Formula  Symmetry  Theory  Plasma energy [eV]  Square root of the mean-square Fermi velocity [×10⁵ m/s]  ρ_0λ product [×10⁻¹⁶ Ω m²]  Lowest Drude plasma frequency [eV]  Maximum plasma frequency [eV]  Electrical resistivity times electron mean free path (ρ·λ) for transport along the best axis [×10⁻¹⁶ Ω m²]
TaMo3 intermetallic  Immm  r²SCAN  7.03  8.48  8.97  6.54  7.33  8.17
zirconium indium gallium nitride (Zr4InGaN2)  P-6m2  r²SCAN  3.38  5.17  23.5  1.63  3.97  17.4
Ca3MgPt3 intermetallic  Cmcm  r²SCAN  3.59  5.61  22.3  3.36  3.78  19.7
sodium cadmium fluoride (NaCd6F12)  R-3  r²SCAN  2.45  6.71  57.0  2.39  2.48  56.0
Y8CSe3S3  R-3m  r²SCAN  2.55  3.58  29.6  2.02  2.78  25.2
Cu2AgAu2  P4/mbm  r²SCAN  6.46  9.43  11.6  5.86  7.53  7.77
TaMoCo4 intermetallic  P-3m1  r²SCAN  2.50  1.82  16.3  2.48  2.50  16.1
palladium silver germanide (Pd8AgGe2)  Immm  r²SCAN  4.33  5.32  15.5  4.07  4.61  14.9
Sc4AgAu2Zn  R-3m  r²SCAN  4.19  4.61  13.6  4.04  4.26  13.2
Nb5Si3  I4/mcm  r²SCAN  3.64  4.73  18.3  3.61  3.70  17.6
lanthanum copper nitride (La4CuN)  Pmmn  r²SCAN  2.57  3.01  23.8  2.25  2.94  18.3
Y2Pd3ZnSi4  P-4m2  r²SCAN  4.96  7.58  15.6  3.40  5.57  12.4